{"formula": "Ca3AlAs3", "sg": "Pnma", "xc": "DFT-HSE06", "calculated band gap [eV]": 1.3}
{"formula": "Zr4InN2", "sg": "P63/mmc", "xc": "DFT-r2SCAN", "calculated band gap [eV]": 0.0}
{"formula": "Bi2GeS4", "sg": "R-3m", "xc": "DFT-HSE06", "calculated band gap [eV]": 1.1}
{"formula": "ErMnAl", "sg": "Imma", "xc": "DFT-r2SCAN", "remark": "4f levels left out", "calculated band gap [eV]": 0.0}